DFT results

According to detailed balance with unit sticking on rev-vdW-DF2, Pt(CH3)2(CO)2 on Pt(111) (remark: this method missed its lab check on binding energies) has a log10 of the desorption rate constant in s⁻¹ (200 °C) of -10.2, a log10 of the desorption rate constant in s⁻¹ (300 °C) of -5.3 and a log10 of the desorption rate constant in s⁻¹ (400 °C) of -1.9. At the optB88-vdW//rev-vdW-DF2 level, CHOH* on CO-precovered Rh(211), 9.4 CO nm⁻² (1.07 nm² of surface per periodic cell) (remark: the same calculation in rev-vdW-DF2 missed its lab check on clean surfaces) shows a formation energy (against CH4(g), H2O(g) and H2(g)) of 1.28 eV. According to r2SCAN+rVV10, a C atom (in C4H13N2Si; bonded to 3 H and N; C-N 1.50 Å; one of 2 alike) of the adsorbed product of the step O-H* + SiH(NMe2)3 → O-SiH(NMe2)2* + HNMe2 on chlorinated α-Al2O3(0001) surface with 5.1 nm⁻² terminal Cl and 5.1 nm⁻² bridging OH (adsorbed at an areal density of 0.73/nm²) (remark: the product may have lower forms) has a bond length C-H of 1.09 Å and a height above the adsorbate-free surface's top heavy atom of 0.3 Å. At the DFT-PBEsol level, phosphorus substituted for molybdenum at the (103)[010] symmetrical tilt grain boundary in C11b-structured MoSi2 (areal solute density 1/0.99 nm⁻²) (remark: not checked against measurements) shows a segregation energy from a substitutional site in bulk MoSi2 (negative if bound) (most stable site) of -1.33 eV.